fluorinated monoclinic HfO2(001), with 7.6 bridging F per nm², Ru atom (bonded to 10 C) of intact adsorbed Ru(EtCp)2, coverage 0.95 per nm² by HSE06 ΔSCF on r²SCAN+rVV10 geometries (remark: its lab check passed, but had no case like this; one of several forms of this termination; the surface is metastable, as it has a lower form; its calibration, in a metal, may not carry over; less sure for a transition metal in a compound) → BE(Ru 3d5/2) relative to E_vac of the surface prior to adsorption (single-line experimental calibration) 285.55 eV
amorphous indium gallium oxide with an atomic In:Ga ratio of 1:2, O atom (of a hydroxyl; neighbours Ga at 1.94 Å (which has 4 O), In at 2.13 Å (6 O); H at 0.984 Å; 0.98 Å from the defect) at interstitial H (charge -1; as a hydroxyl; nearest metals Ga at 2.5 Å, In at 2.6 Å, Ga at 2.8 Å, In at 2.9 Å and Ga at 2.9 Å) by LAK on r²SCAN geometries (remark: such values missed their lab check; a learned potential made the glass; metals trap two of the electrons, and in HSE06 such forms are almost never as stable as charge +1; includes a lasting rearrangement of the glass) → C_Q (e²qQ/h) of ¹⁷O 6.81 MHz, quadrupole asymmetry parameter η 0.65
α-cristobalite SiO2(101) surface with 4.9 single silanol groups/nm², reaction O-Zr(NMe2)3* + N2H4 → O-Zr(NMe2)2(NHNH2)* + HNMe2 (co-reactant's ligand exchange; following O-H* + Zr(NMe2)4 → O-Zr(NMe2)3* + HNMe2; the grafted Zr is bonded to one O and one OH of the surface), slab area 1.63 nm² per cell by r²SCAN+rVV10 (remark: the starting surface has a lower form) → TS bond length of the new H-N bond 1.31 Å, TS bond length of the new Zr-N bond 2.42 Å, saddle-point distance R(N···H) of the bond broken in the reaction 1.28 Å, saddle-point distance R(Zr···N) of the bond broken in the reaction 2.46 Å, lower bound on the imaginary frequency of the transition state 1013 cm-1
zinc-blende SiGe [F-43m], W interstitial (W_i), an ordered alloy, charge +1, spin 1/2, about C3v symmetry, nucleus: Si with 4 Ge at 2.40 to 2.43 Å and 1 W at 2.52 Å, 2.52 Å from the atom with the most spin by DD-PBE0 on HSE06 geometries (remark: sensitive to the k-mesh) → spin density integrated over the atom's Voronoi cell 0.024 electrons
gallium nitride, Ca-F pair (Ca_Ga–F_N), charge 0, spin 1/2, about C1 symmetry, nucleus: N with 4 Ga at 1.93 to 1.96 Å, 1.96 Å from the atom with the most spin, the lower in isotropic coupling's size of 2 such by DFT-HSE06 (remark: this charge is never the stable one) → PAW-sphere p spin population of the atom 0.050 electrons
cubic boron nitride, Si-vacancy pair (Si_B–V_N), charge +1, spin 1/2, about Cs symmetry, nucleus: N with 4 B at 1.55 to 1.57 Å, 1.55 Å from the atom with the most spin, mean of 2 alike by PBEsol on HSE06 geometries → a_iso(¹⁴N) 6.80 MHz, nitrogen-14 anisotropic hyperfine parameter (A∥ − a)/2 1.34 MHz, e²Qq/h (¹⁴N) 0.38 MHz, spin density integrated over the atom's Voronoi cell 0.021 electrons
ligand exchange reaction [Pd(C3H4N2)(H2O)3]²⁺ + C3H4N2 → [Pd(C3H4N2)2(H2O)2]²⁺ + H2O in water, ligand, in any protonation state: imidazole by r²SCAN-D4/SMD//B3LYP-D4 with no outer waters (remark: the same calculation in ωB97M-V/SMD missed its lab check; the method's mean absolute error on like measurements is 10.1 log units) → base-10 logarithm of the binding constant K at 25 °C 13.4
bare Ir(111) surface, ordered monolayer of the thiol C2H6S (R-SH → RS* + ½ H2, R = ethyl), molecular coverage 4.49 nm⁻², 2 per periodic cell by rev-vdW-DF2 (remark: not checked against measurements; a thicker slab probably binds a little more strongly) → reaction energy per molecule relative to the uncoated surface and gas-phase molecules (negative = favorable) -1.80 eV, reaction energy per unit area relative to the uncoated surface and gas-phase molecules (negative = favorable) -8.1 eV/nm²
ligand dissociation over Al-terminated NiAl(100) (*Ni(CH3N(CH3)CH2CHN(CH3)CH3) → *Ni + *CH3N(CH3)CH2CHN(CH3)CH3) by harmonic transition-state theory on optB88-vdW//rev-vdW-DF2 (remark: the same calculation in rev-vdW-DF2 missed its lab check on barriers) → log10 of the forward rate coefficient in s⁻¹ at 200 °C 0.3, log10 of the forward rate coefficient in s⁻¹ at 300 °C 2.5, log10 of the forward rate coefficient in s⁻¹ at 400 °C 4.0, log₁₀(k_−1/s⁻¹), reverse step, per site with θ = 1 for each reacting adsorbate, T = 300 °C 2.8
Y:HfO2 (polar Pca2_1, 12.5% cation substitution, dopants clustered on adjacent sites, compensating vacancies on 3.12% of O sites), no applied stress, Hf28Y4O62 supercell, polarization reversed uniformly by way of the tetragonal phase by DFT-PBEsol (remark: the same calculation in r2SCAN+rVV10 missed its lab check; real films switch at far lower fields) → intrinsic E_c from the steepest slope of the path (forward) 17.4 MV/cm, E_c,int from the path's maximum slope, backward direction 5.9 MV/cm
clean (110)-oriented GaAs surface, surface As atom (bonded to 2 Ga, and to O of the adsorbate; 0.2 Å above the adsorbate-free surface's top heavy atom) beside intact adsorbed RuO4, surface coverage 0.74 nm⁻² by r²SCAN on r²SCAN+rVV10 geometries (remark: partly dissociated, with a bond stretched by over 18%; a bond of the surface opens) → Bader effective charge of arsenic in the ground state 0.13 e, QTAIM charge of As in the presence of the core hole, including the hole's charge 0.06 e
a-Ga2O3, Ga atom (bonded to 4 O; 3.26 Å from the defect) at an O vacancy holding two H (charge +2; as one H on metal and a hydroxyl; the missing O was bonded to 3 Ga; nearest metals Ga at 1.7 Å, Ga at 2.1 Å, Ga at 2.9 Å, Ga at 3.3 Å and Ga at 3.4 Å) by DFT-r2SCAN (remark: such values missed their lab check; a learned potential made the glass) → ⁷¹Ga quadrupolar coupling constant C_Q -21.2 MHz, quadrupole asymmetry parameter η 0.08
theta-alumina, Ga-Si pair (Ga_Al–Si_Al), charge -1, C1 symmetry, local vibrational mode: the only one, mainly a stretch of O-Si by DFT-r2SCAN (remark: its lab check passed, but had no case like this) → harmonic wavenumber ν̃ 1052 cm-1, ω_harm (defect ²⁸Si → ³⁰Si) 1048 cm-1, ω_harm (¹⁶O→¹⁸O, one O at 1.65 Å from defect Si) 1009 cm-1
amorphous indium zinc oxide with an atomic In:Zn ratio of 1:2, In atom (with a share of the trapped electrons; neighbours O at 2.16, 2.18, 2.27 and 2.38 Å; nearest metal Zn at 2.67 Å; 1.72 Å from the defect) at an O vacancy with one H 2.6 Å away (charge -1; as H on metal; the missing O was bonded to 2 In and 1 Zn; the metals nearest to the vacant site are Zn at 1.7 Å, In at 1.7 Å, In at 1.9 Å, In at 3.2 Å and Zn at 3.7 Å) by HSE06 on r²SCAN geometries (remark: such values missed their lab check, which had only other elements; a learned potential made the glass; metals trap two of the electrons, and in HSE06 such forms are almost never as stable as charge +1) → ¹¹⁵In quadrupole coupling C_Q (eQV_zz/h) -224 MHz, quadrupole asymmetry parameter η 0.17
amorphous Si40O70 cell representing SiOₓ at x = 1.75, reaction Si-O + H2 → Si-H + H-O of one molecule with one Si-O bond, at one Si–O bond taken as typical, 1.63 Å long and at 144° to the leaving atom's other bond, attacked Si coordinated to 3 O and 1 Si, leaving O to 2 Si by PBE0-D3(BJ) on r²SCAN+rVV10 geometries (remark: the same calculation in r2SCAN+rVV10 missed its lab check on reaction energies; the glass is a bond-switching model) → energy of reaction from the separated gas molecule and glass, negative when energetically favored 1.52 eV
clean (10-10) surface of AlN, reaction AlCl3(g) → AlCl2* + Cl* (dissociative adsorption; AlCl2 goes to the N atom and Cl to the Al atom) at two top atoms that face each other across a trough (bare Al and bare N), slab area 1.23 nm² per cell by rev-vdW-DF2//r²SCAN+rVV10 (remark: not checked against measurements) → binding energy of the reactant to the surface (negative if bound) -4.09 eV, ΔE_rxn (separated reactants → product) -3.92 eV